crystal & space group & case & functional & remark & result \\
\hline
Al$_{3}$Sc & Pm-3m & sulfur displaced off-center from the scandium lattice site & r2SCAN meta-GGA & - & relaxation volume (216-site supercell) 6.6 Å³; distance from the defect atom to the nearest Al atom 2.35 Å; displacement of the S defect atom from the center of its site 1.25 Å; Bader charge of the S defect atom -2.08 e \\
isolated neutral Br–Bi atom pair & - & different orbitals for different spins, lowest state found & scalar-relativistic r2SCAN & - & expectation value of S² (1.4 Å apart) 2.01; expectation value of S² (1.5 Å apart) 2.01; expectation value of S² (1.6 Å apart) 2.01; expectation value of S² (1.8 Å apart) 2.01; expectation value of S² (2 Å apart) 2.01; expectation value of S² (2.2 Å apart) 2.01 \\
aqueous oxidation of the Si-H bond of Si(OH)-H on an edge of a ten-atom cage cut from silicon and capped with H, as on a (100) face (a cluster model of silicon) by H2O2 & - & with 3 extra water molecules treated explicitly, 1 mol L⁻¹ etchant, oxidation via a multistep mechanism & PBE0-D3(BJ)/SMD//B3LYP-D4 & this method missed its lab check & Gibbs energy of the reactant complex relative to the separated reactants (25 °C) 17.1 kJ/mol; Gibbs energy of the intermediate relative to the separated reactants (adduct, 25 °C) 72.7 kJ/mol; Gibbs energy of the second transition state relative to the separated reactants (H-O forms, Si-H breaks, O-O breaks and H transfer, 25 °C) 102.6 kJ/mol; Gibbs energy of the product complex relative to the separated reactants (25 °C) -418.2 kJ/mol \\
a Ga vacancy near the interface of Al2O3 on GaN(0001) & - & 6.1 Å into the GaN from interface 1, the Ga face, (0001), of GaN against Al2O3, at a site bonded to 4 N & HSE06 hybrid DFT & one site in one model; the defect moves or rebonds away from this site; a broken-symmetry spin state; this method missed its lab check & effective correlation energy U (charge +2) 0.03 eV; effective correlation energy U (charge +1) -0.24 eV \\
formation of W(NH$_{2}$)(OH)F$_{4}$ from WOF$_{4}$ and NH$_{3}$ via gas-phase addition & - & - & transition-state theory with Eckart tunneling on CCSD(T)//ωB97X-D3(BJ) (ωB97X-V for some structures) & not checked against measurements; may be far slower at low pressure; its basis overbinds saddles with such heavy atoms, so the barrier is probably too low & log10 of the rate constant in cm³ molecule⁻¹ s⁻¹ (100 °C, high-pressure limit) -29.7; log10 of the rate constant in cm³ molecule⁻¹ s⁻¹ (200 °C, high-pressure limit) -26.2; log10 of the rate constant in cm³ molecule⁻¹ s⁻¹ (300 °C, high-pressure limit) -23.9; log10 of the rate constant in cm³ molecule⁻¹ s⁻¹ (400 °C, high-pressure limit) -22.2 \\
pristine Cu(111) & - & reaction FC6H4NH2 → C6H5FN* + H* (by N-H scission), 0.88 nm² periodic slab model & rev-vdW-DF2//r2SCAN+rVV10 & r2SCAN+rVV10 missed its lab check on barriers & activation barrier (from the adsorbed state) 1.60 eV; transition-state energy (relative to the separated reactants) 0.72 eV \\
gas-phase reaction MoOF4 + Si(OCH3)(OSiH3)3 → MoO(OSi(OSiH3)3)F3 + CH3F & - & second reactant: a molecular model of a methoxy group; surface modeled: silica & transition-state theory with Eckart tunneling on PW6B95-D3(BJ)//ωB97X-D3(BJ) & not checked against measurements & log10 of the rate constant in cm³ molecule⁻¹ s⁻¹ (100 °C, high-pressure limit) -42.1; log10 of the rate constant in cm³ molecule⁻¹ s⁻¹ (200 °C, high-pressure limit) -36.5; log10 of the rate constant in cm³ molecule⁻¹ s⁻¹ (300 °C, high-pressure limit) -32.8; log10 of the rate constant in cm³ molecule⁻¹ s⁻¹ (400 °C, high-pressure limit) -30.2 \\
Zr3Al & Pm-3m & 0.2 at.% excess Zr & PBEsol + transition-state theory with r2SCAN vibrations & the same calculation in r2SCAN missed its lab check on diffusion in compounds; leaves out a mechanism that could be faster; a lower path may exist & Arrhenius activation energy at 300 °C of the net-transport (not tracer) diffusivity of whole formula units 3.83 eV; log10 of the net-transport (not tracer) diffusivity of whole formula units in cm²/s at 100 °C -53.0; log10 of the net-transport (not tracer) diffusivity of whole formula units in cm²/s at 300 °C -34.9; log10 of the net-transport (not tracer) diffusivity of whole formula units in cm²/s at 400 °C -29.9 \\
CHf & Fm-3m & 1/2[1-10](110) slip & r2SCAN meta-GGA & not checked against measurements & unstable stacking fault energy (relaxed only along the normal) 2322 mJ/m²; fraction of the slip at the energy's maximum (relaxed only along the normal) 0.5; greatest restoring stress (relaxed only along the normal) 23.58 GPa \\
pristine W(100) & - & one impact of a neutral 15 eV He atom, target at 0 K, bombarded at normal incidence, line of incidence 1.27 Å from W in the surface plane and 1.01 Å from W 1.5 Å beneath it, depth zero at the highest host atom, negative on the vacuum side & r2SCAN molecular dynamics & one trajectory, not a mean & kinetic energy of the slab (at 0.5 fs) 0.00 eV; kinetic energy of the slab (at 2.9 fs) 0.00 eV; kinetic energy of the slab (at 5.3 fs) 0.00 eV; kinetic energy of the slab (at 7.8 fs) 0.00 eV; kinetic energy of the slab (at 10.4 fs) 0.01 eV; kinetic energy of the slab (at 13.5 fs) 0.08 eV \\
CH/IrAl(110), Al/Ir-terminated surface & - & periodic surface cell of 1.02 square nanometres & rev-vdW-DF2 & not checked against measurements; the surface itself rearranges & mean formation energy per adsorbate (7.8 per nm², against CH4(g) and H2(g)) 1.75 eV; mean formation energy per adsorbate (9.8 per nm², against CH4(g) and H2(g)) 1.88 eV; mean formation energy per adsorbate (10.8 per nm², against CH4(g) and H2(g)) 1.97 eV \\
reaction Al(C2H5)3* → Al(C2H5)2* + C2H5* on Al-terminated θ-CuAl2(001) precovered with 1.1 dmap per nm² & - & 1.83 nm² cell, dmap: 1-dimethylamino-2-propoxide & harmonic transition-state theory on r2SCAN+rVV10//rev-vdW-DF2 & the same calculation in rev-vdW-DF2 missed its lab check on clean surfaces' barriers; the saddle has no imaginary mode on a rigid slab; the saddle is mainly another motion than the bond's breaking; may be too fast, as any rise to the separated fragments isn't counted & log10 of the reaction probability per collision from the gas (300 °C, if the layer doesn't block it) 0.0 \\
gaseous SiH(NH2)3⁺ & - & doublet, cation of: triaminosilane & ωB97X-D3(BJ) & - & largest N-Si-N angle 114 degrees \\
InGaZnO4 & P2/m & vacancy of O next to a vacancy of Zn, with its cations ordered, on the O site with 2 Ga + 2 Zn neighbours at a mean 1.99 Å, net spin 1 μB at charge +1 and 0 μB at charge 0 & DD-r2SCAN & one charge is never the lowest (negative U); such values missed their lab check & vertical emission energy if radiative (electron capture at charge +1) 1.66 eV; vertical photoionization energy (electron release from charge 0) 3.88 eV; vertical emission energy if radiative (hole capture at charge 0) 0.20 eV; vertical photoionization energy (hole release from charge +1) 2.42 eV \\
capture of a free electron by vapor-phase NH$_{2}$OH with dissociation to NH$_{2}$⁻ + OH & - & parent molecule: hydroxylamine & CCSD(T)//ωB97X-D3(BJ) & not checked against measurements & thermochemical threshold energy at 0 K 1.90 eV \\
reaction C6H6* → cyclo[CCHCHCHCHCH]* + H* on Mo/N-terminated β-Mo2N(001) & - & - & RPBE//rev-vdW-DF2 & not checked against measurements & reaction energy (each species adsorbed separately) 0.52 eV \\
β-Ga2O3 & C2/m & Fe on Ga's site, on the Ga site with 6 O neighbours at a mean 2.00 Å, net spin 4 μB at charge +1 and 5 μB at charge 0 & HSE06 hybrid DFT & the spin is unsure & transition level above valence band (+1/0) 0.65 eV; transition level below conduction band (+1/0) 3.56 eV \\
α-cristobalite SiO2(101) with 4.9 single silanols per nm² & - & band of the bend of CH bonded to two C and Ru (mixed with the C-C stretch of CH bonded to two C and Ru; the 3rd highest in wavenumber of 5 such; 2 modes per cell) at the reacting site after the step O-H* + Ru(EtCp)(dmpd) → O-Ru(EtCp)* + Hdmpd (dmpd = 2,4-dimethylpentadienyl), 1.6 nm² cell & rev-vdW-DF2 & such values missed their lab check in r2SCAN+rVV10; the product may have lower forms & harmonic wavenumber (intensity-weighted mean) 1184 cm-1 \\
a single Co adatom on Si(111), with one H on each top Si atom & - & - & rev-vdW-DF2 & the same calculation in r2SCAN+rVV10 missed its lab check on barriers; the adatom is metastable, as it's lower once it enters or rearranges the surface; it may sink or react before it hops; it lies within the top layers, so is no ordinary adatom & hopping diffusion barrier in the easiest direction 1.005 eV \\
gaseous IrO2Cl⁻ & - & doublet, anion of: chlorodioxoiridium & ωB97X-D3(BJ) & - & Ir-O distance (center to ligand) 1.725 Å; Ir-Cl distance 2.271 Å; Cl-Ir-O angle 117 degrees; O-Ir-O angle 126 degrees \\
molybdenite (MoS$_{2}$) & P6$_{3}$/mmc & barium-for-molybdenum substitution ($\mathrm{Ba_{Mo}}$) & r2SCAN+rVV10 with HSE06 band edges & a charge may not be stable; a further charge may be stable & highest stable charge 1 e; lowest stable charge -2 e \\
wet chemical oxidation of the Si-Ge bond in SiGe (cluster model SiH$_{2}$(GeH$_{3}$)-GeH$_{3}$) by HO$_{2}$⁻ in water & - & with 3 extra water molecules treated explicitly, 1 mol L⁻¹ etchant, oxidation via a multistep mechanism & ωB97M-V/C-PCM//B3LYP-D4 & this method missed its lab check; ωB97M-V's barriers for Ge and SiGe are far above those from measured etch rates & Gibbs energy barrier at 25 °C (largest rise from the reactants or any minimum reached first) 48.6 kJ/mol; log10 of the Eyring rate per bond in s⁻¹ (25 °C, 1 mol/L of etchant) 4.3 \\
rhombohedral FOY & - & tin-for-yttrium substitution ($\mathrm{Sn_{Y}}$) & DD-RSH-CAM & the host's gap may be too wide; this method missed its lab check & transition level above valence band (+1/-1) 4.98 eV; transition level below conduction band (+1/-1) 3.54 eV \\
InGaZnO4 (R3m) with W on 11.1% of the Ga sites (1.4×10²¹ cm⁻³) & - & crystal with Ga and Zn in separate layers, periodic array of neutral dopants, at the undoped r2SCAN lattice, site symmetry m, no spin-orbit coupling & TASK on r2SCAN geometries & not checked against measurements; another form is close in energy, and other methods may prefer it & mean energy of the minority-spin W d level in the conduction band (above the valence band edge) 5.25 eV; bottom of the minority-spin W d level in the conduction band (above the valence band edge) 5.03 eV; top of the minority-spin W d level in the conduction band (above the valence band edge) 5.57 eV; filling of the minority-spin W d level in the conduction band 0.0 %; share on W of the minority-spin W d level in the conduction band 67 % \\